Compound, Space group, System, Method, Remark, Result
VPbO₃Cl, Pnma, electrons, HSE06 with spin–orbit coupling, -, S at carrier concentration 1e+18 cm⁻³ and T = 600 K -725 μV K⁻¹; S at carrier concentration 1e+19 cm⁻³ and T = 600 K -526 μV K⁻¹; S at carrier concentration 1e+20 cm⁻³ and T = 600 K -328 μV K⁻¹; S at carrier concentration 1e+21 cm⁻³ and T = 600 K -129 μV K⁻¹
BiAsTe₃, P2₁/m, electrons, HSE06 with spin–orbit coupling, -, S at carrier concentration 1e+18 cm⁻³ and T = 600 K -162 μV K⁻¹; S at carrier concentration 1e+19 cm⁻³ and T = 600 K -336 μV K⁻¹; S at carrier concentration 1e+20 cm⁻³ and T = 600 K -189 μV K⁻¹; S at carrier concentration 1e+21 cm⁻³ and T = 600 K -42 μV K⁻¹
ZnSn2F6, P21/c, holes, HSE06 with spin–orbit coupling, -, S at carrier concentration 1e+18 cm⁻³ and T = 600 K 770 μV K⁻¹; S at carrier concentration 1e+19 cm⁻³ and T = 600 K 572 μV K⁻¹; S at carrier concentration 1e+20 cm⁻³ and T = 600 K 374 μV K⁻¹; S at carrier concentration 1e+21 cm⁻³ and T = 600 K 180 μV K⁻¹
ZnC8O4F4·4H2O, P-1, electrons, r²SCAN with spin–orbit coupling, "The electrons are so heavy that they may hop rather than move in bands, which the calculation assumes", S at carrier concentration 1e+18 cm⁻³ and T = 600 K -733 μV K⁻¹; S at carrier concentration 1e+19 cm⁻³ and T = 600 K -534 μV K⁻¹; S at carrier concentration 1e+20 cm⁻³ and T = 600 K -335 μV K⁻¹; S at carrier concentration 1e+21 cm⁻³ and T = 600 K -131 μV K⁻¹
AuCdCsS₂, Cmme, electrons, r²SCAN with spin–orbit coupling, -, S at carrier concentration 1e+18 cm⁻³ and T = 600 K -566 μV K⁻¹; S at carrier concentration 1e+19 cm⁻³ and T = 600 K -369 μV K⁻¹; S at carrier concentration 1e+20 cm⁻³ and T = 600 K -184 μV K⁻¹; S at carrier concentration 1e+21 cm⁻³ and T = 600 K -54 μV K⁻¹
Mo₃CsS₃, P6₃/m, electrons, HSE06 with spin–orbit coupling, -, S at carrier concentration 1e+18 cm⁻³ and T = 600 K -2 μV K⁻¹; S at carrier concentration 1e+19 cm⁻³ and T = 600 K -4 μV K⁻¹; S at carrier concentration 1e+20 cm⁻³ and T = 600 K -8 μV K⁻¹
Na₄P₂S₆, C2/m, electrons, HSE06 with spin–orbit coupling, -, S at carrier concentration 1e+18 cm⁻³ and T = 600 K -559 μV K⁻¹; S at carrier concentration 1e+19 cm⁻³ and T = 600 K -363 μV K⁻¹; S at carrier concentration 1e+20 cm⁻³ and T = 600 K -186 μV K⁻¹; S at carrier concentration 1e+21 cm⁻³ and T = 600 K -67 μV K⁻¹
IrNdSi₃, I4mm, electrons, r²SCAN with spin–orbit coupling, "The undoped crystal's own electrons and holes change the coefficient by 10 μV/K or more up to 10²¹ per cm³ at 300 K, up to 10²¹ at 600 K and up to 10²¹ at 900 K, and the second set's often at heavier doping and lower temperature too. Those values, of which some even have their sign reversed, hang on the overlap, and on giving electrons and holes the same relaxation time. In the DFT code and without spin-orbit coupling, HSE06 gives these bands no gap", S at carrier concentration 1e+18 cm⁻³ and T = 600 K 4 μV K⁻¹; S at carrier concentration 1e+19 cm⁻³ and T = 600 K 4 μV K⁻¹; S at carrier concentration 1e+20 cm⁻³ and T = 600 K 3 μV K⁻¹; S at carrier concentration 1e+21 cm⁻³ and T = 600 K 2 μV K⁻¹
B2 OsHf, -, electrons, HSE06 with spin–orbit coupling, -, S at carrier concentration 1e+18 cm⁻³ and T = 600 K 12 μV K⁻¹; S at carrier concentration 1e+19 cm⁻³ and T = 600 K 12 μV K⁻¹; S at carrier concentration 1e+20 cm⁻³ and T = 600 K 12 μV K⁻¹; S at carrier concentration 1e+21 cm⁻³ and T = 600 K 6 μV K⁻¹
HfBa₂O₄, Pbam, electrons, HSE06 with spin–orbit coupling, -, S at carrier concentration 1e+18 cm⁻³ and T = 600 K -527 μV K⁻¹; S at carrier concentration 1e+19 cm⁻³ and T = 600 K -330 μV K⁻¹; S at carrier concentration 1e+20 cm⁻³ and T = 600 K -149 μV K⁻¹; S at carrier concentration 1e+21 cm⁻³ and T = 600 K -46 μV K⁻¹
ordered Mg₀.₅Zn₀.₅Se, P3m1, electrons, HSE06 with spin–orbit coupling, -, S at carrier concentration 1e+18 cm⁻³ and T = 600 K -354 μV K⁻¹; S at carrier concentration 1e+19 cm⁻³ and T = 600 K -170 μV K⁻¹; S at carrier concentration 1e+20 cm⁻³ and T = 600 K -52 μV K⁻¹
RbPO2F2, Pnma, holes, r²SCAN with spin–orbit coupling, "The holes are so heavy that they may hop rather than move in bands, which the calculation assumes", S at carrier concentration 1e+18 cm⁻³ and T = 600 K 810 μV K⁻¹; S at carrier concentration 1e+19 cm⁻³ and T = 600 K 612 μV K⁻¹; S at carrier concentration 1e+20 cm⁻³ and T = 600 K 413 μV K⁻¹; S at carrier concentration 1e+21 cm⁻³ and T = 600 K 212 μV K⁻¹
CdIn2S4, Fd-3m, electrons, r²SCAN with spin–orbit coupling, -, S at carrier concentration 1e+18 cm⁻³ and T = 600 K -337 μV K⁻¹; S at carrier concentration 1e+19 cm⁻³ and T = 600 K -157 μV K⁻¹; S at carrier concentration 1e+20 cm⁻³ and T = 600 K -54 μV K⁻¹
PdAg₂Cl₄, Cmce, holes, r²SCAN with spin–orbit coupling, "The undoped crystal's own electrons and holes change the coefficient by 10 μV/K or more up to 10¹⁸ per cm³ at 900 K, and the second set's often at heavier doping and lower temperature too. Those values hang on the gap, and on giving electrons and holes the same relaxation time. r2SCAN usually makes a gap too narrow. HSE06 gives these bands a gap of 2.32 eV", S at carrier concentration 1e+18 cm⁻³ and T = 600 K 706 μV K⁻¹; S at carrier concentration 1e+19 cm⁻³ and T = 600 K 508 μV K⁻¹; S at carrier concentration 1e+20 cm⁻³ and T = 600 K 316 μV K⁻¹; S at carrier concentration 1e+21 cm⁻³ and T = 600 K 144 μV K⁻¹
La₂CaTe₄, I4̄2d, electrons, HSE06 with spin–orbit coupling, -, S at carrier concentration 1e+18 cm⁻³ and T = 600 K -569 μV K⁻¹; S at carrier concentration 1e+19 cm⁻³ and T = 600 K -378 μV K⁻¹; S at carrier concentration 1e+20 cm⁻³ and T = 600 K -227 μV K⁻¹; S at carrier concentration 1e+21 cm⁻³ and T = 600 K -104 μV K⁻¹
Ag₄SO₄Te, P2₁3, holes, HSE06 with spin–orbit coupling, "The holes are so heavy that they may hop rather than move in bands, which the calculation assumes", S at carrier concentration 1e+18 cm⁻³ and T = 600 K 755 μV K⁻¹; S at carrier concentration 1e+19 cm⁻³ and T = 600 K 557 μV K⁻¹; S at carrier concentration 1e+20 cm⁻³ and T = 600 K 358 μV K⁻¹; S at carrier concentration 1e+21 cm⁻³ and T = 600 K 161 μV K⁻¹